According to HSE06+D3, O<sub>11</sub>Pb<sub>9</sub>Ti (P4) has a magnetic moment of 0.00 μB/atom.